DFT results

LaPd4Ag2 (I4/mmm) by DFT-PBEsol => bulk modulus 134 GPa
ZrNbRuN3 (P6_322) by DFT-r2SCAN => mass density 8.221 g/cc, ⟨dNN⟩ 2.229 Å, lattice constant a 5.175 Å, lattice parameter c 5.699 Å, avg. NN distance at the Ru site (6 neighbors) 2.272 Å
AgNO3 (R3c) by DFT-HSE06 => calculated Eg (direct) 3.124 eV
ordered LaCuGe0.5Sn0.5 (P-6m2) by vdW-DF3-opt2 => calculated band gap 0.00 eV
GaAlB2N4 (R3m), -1% biaxial strain in the (0001) plane by HLE17 => calculated Eg (direct) 3.946 eV
ordered Mg0.5Cd0.5S (R3m) by MACE-MPA-0 (machine-learned potential) => E − E(P-4m2) 5.20 meV atom⁻¹
Zn2SnS2Se (P3m1) by DFT (LDA) => calculated band gap 0.46 eV
ordered TiW0.5Mo0.5SSe3 (Pmm2) by r2SCAN+D3(BJ) => atomic volume 20.5 Å³/atom